Ag₂GaAlO₄ in P2/c was studied in r2SCAN, where its enthalpy of formation equals -1.80 eV/atom.
Ga₂WN₄ in P3m1 was studied in r2SCAN, where its ρ equals 7.77 g/cm³, its signed distance to the hull of all other phases (positive above) equals 219 meV per atom, its cohesive energy equals 5.04 eV/atom and its Fermi-level density of states equals 0.15 per eV per atom.
the (11-20) As₂O₃ surface in R3m was studied in r²SCAN+rVV10, where its ionization potential (IP) equals 5.30 eV.
Within r2SCAN, Zn₄CO in P-3m1 is found to have a ρ of 6.40 g/cm³, a signed distance to the hull of all other phases (positive above) of 356 meV per atom, a cohesive energy of 2.91 eV/atom and a Fermi-level density of states of 0.16 per eV per atom.
Within r2SCAN, the (11-1) surface of Th5Co2Pd13 in C2/m (no spin) is found to have a surface energy γ of 1.52 J/m^2.
Within r2SCAN, PdRuMoO₆ in C2/c is found to have a site magnetic moment (max.) of 0.91 Bohr magnetons and a spontaneous magnetization of 0.00 T.
Ni₂MoO₅ in P-1 was studied in r²SCAN+U, where its ρ equals 5.18 g/cm³ and its signed distance to the hull of all other phases (positive above) equals 57 meV per atom.
Sr₂Cu₂IrO₅ in Cmce was studied in r2SCAN, where its site magnetic moment (max.) equals 0.64 Bohr magnetons, its spontaneous magnetization equals 0.04 T, its absolute spin polarisation at the Fermi level equals 41 % and its energetic preference for ferromagnetism over the lowest-lying alternative ordering equals -25 meV per magnetic atom.
Mn2Fe2Co in R-3m was studied in r2SCAN, where its site magnetic moment (max.) equals 3.48 Bohr magnetons, its spontaneous magnetization equals 2.66 T, its absolute spin polarisation at the Fermi level equals 42 % and its energetic preference for ferromagnetism over the lowest-lying alternative ordering equals 21 meV per magnetic atom.
Within r²SCANh, MgBe₂H₆ in P2₁ is found to have a theoretical Eg (direct) of 6.16 eV, a ρ of 1.04 g/cm³ and a signed distance to the hull of all other phases (positive above) of 9 meV per atom.
ThTi₆N₂ in I4/mmm was studied in r2SCAN, where its average volume per atom equals 15.4 Å^3/atom.
Co₄MnO₅ in Imm2 was studied in r²SCAN+U, where its ρ equals 5.08 g/cm³ and its signed distance to the hull of all other phases (positive above) equals 12 meV per atom.